Calculated properties

When the band of the symmetric Ge-H stretch of GeH3 bonded to Ge (one mode per cell) at the reacting site after the step Ge2H6(g) → GeH3* + GeH3* (at neighbouring atoms of two dimers in one row (bare Si and bare Ge)) on Si(001)-(2×1) surface terminated with hydrogen except at the reaction site (2.4 nm² cell) is calculated with DFT (PBEsol) (remark: not checked against measurements; the product may have lower forms), the infrared band strength per cell for out-of-plane polarisation is 0.0 km/mol.
We ran DFT (PBEsol) on the band of the Si-O stretch of OH bonded to Si (mixed with the motion of the slab's own bonds; bend of OH bonded to Si; one mode per cell) at the reacting site before the step O-HfCl3* + NH3 → O-HfCl2(NH2)* + HCl (earlier: HfCl4 binds at O-H and loses Cl as HCl) on α-cristobalite SiO2(101) with 4.9 single silanols per nm² (1.6 nm² cell) (remark: not checked against measurements; rough, from few k-points) and found that its in-plane IR intensity per cell (x + y) is 37 km/mol.